compound  space group  case  theory  remark  result
Ti4AuGaC2  P-6m2  (11-20) surface plane, 4.6 Å thick layer  HSE06  -  calculated energy band gap 0.0 eV
TiPtCuAl  F-43m  (110) surface, 6.5 Å film  PBEsol  -  work function 4.5 eV
B2 PdCu  Pm-3m  -  HSE06  -  density of electronic states g(E) within roughly 0.4 eV on either side of the Fermi level 0.373 states/eV per atom
TaFeB4  P6/mmm  (11-20) surface plane, 6.2 Å thick layer  r²SCAN  doubtful: the cells may be in different spin or electronic states, so their differences needn't come from the stated change  γ_surf 2.4 J m-2
Li2Mn3Te4  Cm  -  PBEsol  -  formation energy -0.2 eV/atom
Ni5SiSe2  I4/mmm  atomically thin sheet, 3 layers thick  HSE06+D3(BJ)  -  work function 4.9 eV
Hf3ZrBi2As2  P3m1  (11-20) surface plane, 7.8 Å thick layer  WC  -  work function 4.0 eV
CoNi  C2/m  (001) surface, 11.3 Å film  PBEsol  -  work function 5.0 eV
ZrSiS4  P2/m  -  HISS+SOC  -  calculated energy band gap 0.8 eV
Zn2Cr3AlSe8  R-3m  -  r²SCAN  -  calculated energy band gap 0.9 eV
LaY5Bi6  C2/m  substitutional germanium impurity at the bismuth site (site 2 of 2), substituted fraction x = 1/18  optB88-vdW  -  density of electronic states g(E) within roughly 0.4 eV on either side of the Fermi level 0.212 states/eV per atom
Ba2Pt3ZnSi4  C222  substitutional lanthanum impurity at the barium site, substituted fraction x = 1/6  SevenNet-l3i5 (machine-learned potential)  -  ΔE_sub -1.5 eV
CsCl-type PdIn  -  substitutional sodium impurity at the indium site, substituted fraction x = 1/16  r²SCAN  -  lattice constant a 3.268 Å; doped-site bond distance d_avg, averaged over the 8 nearest neighbours 2.925 Å; per-atom volume change ΔV/V0 0.159 %
Mo3VTe2Se6  Pm  -  r²SCAN+D3(BJ)  -  density of electronic states g(E) within roughly 0.4 eV on either side of the Fermi level 0.401 states/eV per atom
TiZr2TaSe8  C2/m  substitutional arsenic impurity at the selenium site (site 1 of 4), substituted fraction x = 1/16  optB88-vdW  -  ΔE_sub 1.1 eV
RaAs3  C2/m  substitutional lanthanum impurity at the radium site, substituted fraction x = 1/8  r²SCAN+SOC  doubtful: it includes the strain energy of another functional's geometry  ΔE_sub 0.0 eV